Calculated properties

Ru3Ir5 (Amm2) by optB88-vdW → mean density of states in a window of roughly ±0.4 eV centred on EF 1.047 states/eV per atom
Hf4CN3 (Pm-3m) by GGA-PBE → mean density of states in a window of roughly ±0.4 eV centred on EF 0.252 states/eV per atom
AlZr (P4/mmm) by DFT-LDA → mean density of states in a window of roughly ±0.4 eV centred on EF 0.714 states/eV per atom, direction-averaged Drude plasma frequency 5.379 eV, in-plane Drude plasma frequency 5.666 eV, c-axis unscreened plasma energy 4.752 eV, direction-averaged resistivity scaling figure of merit (ρ0λ) 9.456 10⁻¹⁶ Ω m², ρλ perpendicular to the c-axis 8.397 10⁻¹⁶ Ω m²
L12 La3In (Pm-3m), neutral La vacancy, 32-atom cell by r²SCAN → mean density of states in a window of roughly ±0.4 eV centred on EF 1.176 states/eV per atom
LiB2C4 (Amm2) by WC → mean density of states in a window of roughly ±0.4 eV centred on EF 0.208 states/eV per atom
alpha-MoSi2 (I4/mmm) by GGA-PBE → mean density of states in a window of roughly ±0.4 eV centred on EF 0.126 states/eV per atom
W4Nb (I4/mmm), neutral niobium vacancy (V_Nb), calculated in a cell of 25 atoms by GGA-PBEsol → mean density of states in a window of roughly ±0.4 eV centred on EF 0.588 states/eV per atom
simple cubic silicon by MS2 → mean density of states in a window of roughly ±0.4 eV centred on EF 0.462 states/eV per atom
AlB2-type titanium diboride (P6/mmm), neutral boron vacancy (V_B), calculated in a cell of 24 atoms by RPBE → mean density of states in a window of roughly ±0.4 eV centred on EF 0.269 states/eV per atom
NiPt4Si5 (P3m1) by GGA-PBE → mean density of states in a window of roughly ±0.4 eV centred on EF 0.387 states/eV per atom
α-tin by GGA-PBE → mean density of states in a window of roughly ±0.4 eV centred on EF 0.106 states/eV per atom
NbMo3C2N2 (P3m1), S substituting for N (next to 3 Mo and 3 Nb), under +1.2% of biaxial strain in the (0001) plane, 1 in 8 by rev-vdW-DF2 → mean density of states in a window of roughly ±0.4 eV centred on EF 0.303 states/eV per atom